First-principles data

crystal	case	theory	remark	O K-edge XANES peak energy (peak 5 of 5) [eV]
amorphous In-Zn oxide (In:Zn = 1:5)	O atom (neighbours Zn at 1.88 Å (which has 4 O), Zn at 1.92 Å (4 O), In at 2.09 Å (5 O)), defect-free, quenched sample 1, 1 eV broadening, energy scale calibrated to ZnO's measured peak	r2SCAN with a full core hole	such values missed their lab check; a learned potential made the glass	546.7
In-Ga-Zn oxide (amorphous, 5:1:6 metal atomic ratio)	O atom (neighbours Zn at 1.96 Å (which has 5 O), In at 2.09 Å (5 O), In at 2.14 Å (5 O), In at 2.40 Å (6 O)), defect-free, quenched sample 7, rearranged to a lower-energy structure, broadened by 1 eV, energy axis aligned to the experimental ZnO peak	LAK with a full core hole on r2SCAN geometries	such values missed their lab check; a learned potential made the glass	546.9